We ran r2SCAN+rVV10, from the Fermi surface on rhombohedral AgAlCu2O2Pt7 (R3m) and found that its mean intraband plasma frequency is 5.29 eV.

We ran r2SCAN, from the Fermi surface on tetragonal Nb4NiSiSn2 (I4/mcm) and found that its mean intraband plasma frequency is 1.86 eV.

We ran r2SCAN+rVV10, from the Fermi surface on monoclinic Cu4Na3Se4 (C2/m) and found that its mean intraband plasma frequency is 2.31 eV.

We ran r2SCAN, from the Fermi surface on tetragonal PdRhZr4 (I422) and found that its mean intraband plasma frequency is 3.14 eV.

When Nb3Ni2Rh4B6 (P1) is calculated with r2SCAN, from the Fermi surface, the mean intraband plasma frequency is 1.68 eV.

When tetragonal Sb2SiV4 (I4/mcm) is calculated with r2SCAN+rVV10, from the Fermi surface, the mean intraband plasma frequency is 1.89 eV.

We ran r2SCAN, from the Fermi surface on tetragonal Ni4Ta (I4/m) and found that its mean intraband plasma frequency is 2.96 eV.

We ran r2SCAN, from the Fermi surface on ThPtCd (Pnma) and found that its mean intraband plasma frequency is 3.47 eV.

We ran r2SCAN, from the Fermi surface on orthorhombic Al2Ge2Sr3 (Immm) and found that its mean intraband plasma frequency is 2.32 eV.

When Ba2AcAu3Si3 (Amm2) is calculated with r2SCAN+rVV10, from the Fermi surface, the mean intraband plasma frequency is 3.18 eV.

We ran r2SCAN, from the Fermi surface on tetragonal Au3Fe (P4/mmm) and found that its mean intraband plasma frequency is 4.26 eV.

We ran r2SCAN+rVV10, from the Fermi surface on Cu2AgAu7AlO2 (R3m) and found that its mean intraband plasma frequency is 6.43 eV.

When C16 RhZr2 is calculated with r2SCAN, from the Fermi surface, the mean intraband plasma frequency is 3.59 eV.

We ran r2SCAN, from the Fermi surface on hexagonal InS2Ta (P63/mmc) and found that its mean intraband plasma frequency is 3.99 eV.

We ran r2SCAN+rVV10, from the Fermi surface on BaAcTe4 (P4mm) and found that its mean intraband plasma frequency is 4.12 eV.

When tetragonal AuNa2 (I4/mcm) is calculated with r2SCAN, from the Fermi surface, the mean intraband plasma frequency is 5.75 eV.